Simulation summary

compound  symmetry  method  ΔH_f [eV per atom]
C10H10N2O8  P-1  r²SCAN+rVV10  -0.61
BaYScO4  Pnma  r2SCAN meta-GGA  -3.62
Ca2AgAuBi2  Pm  r²SCAN+rVV10  -0.70
Ti4AlC2Sb  P-6m2  r2SCAN meta-GGA  -0.76
Ba3PtAg2  P2/m  r2SCAN meta-GGA  -0.40
VMnFeGa  F-43m  r2SCAN meta-GGA  -0.20
Pu(HF2)F2  Cmcm  r²SCAN+U  -3.32
Zr2PdBe2  P4/mbm  r2SCAN meta-GGA  -0.42